Q: What does r2SCAN+U give for SrMnF4 (Cmc21)?
A: The me* (DOS) is 0.60 m_0, the Nc at 300 K is 1.2e+19 per cm³, the energy offset of the next same-spin conduction band is 1.59 eV, the mh* is 17 m_0, the DOS effective mass m*_DOS (holes) is 25 m_0 and the Nv at 300 K is 3.1e+21 per cm³.

Q: What does r2SCAN+rVV10 give for monoclinic C4HCl2NO2 (P21/c)?
A: The me* (DOS) is 5.1 m_0, the Nc at 300 K is 2.9e+20 per cm³, the ΔE to next CB is 0.00 eV, the mh* is 4.6 m_0, the DOS effective mass m*_DOS (holes) is 5.3 m_0 and the Nv at 300 K is 3.1e+20 per cm³.